{"compound": "Al2Co6Y3", "space_group": "Im-3m", "method": "DFT-r2SCAN", "partial DOS of Y 4d states at EF per eV and Y atom": 0.57, "partial DOS of Co 3d states at EF per eV and Co atom": 0.98, "partial DOS of Al 3p states at EF per eV and Al atom": 0.37}
{"compound": "RuNbTa4", "space_group": "Cmmm", "method": "DFT-r2SCAN", "partial DOS of Ta 5d states at EF per eV and Ta atom": 0.52, "partial DOS of Nb 4d states at EF per eV and Nb atom": 0.93, "partial DOS of Ru 4d states at EF per eV and Ru atom": 0.27}
{"compound": "Co2Fe", "space_group": "Cmcm", "method": "DFT-r2SCAN", "partial DOS of Fe 3d states at EF per eV and Fe atom": 0.42, "partial DOS of Co 3d states at EF per eV and Co atom": 0.67}
{"compound": "Mn2Ba4NaO9", "space_group": "P321", "method": "r2SCAN+U", "partial DOS of Ba 5d states at EF per eV and Ba atom": 0.051, "partial DOS of Mn 3d states at EF per eV and Mn atom": 0.72, "partial DOS of O 2p states at EF per eV and O atom": 0.76}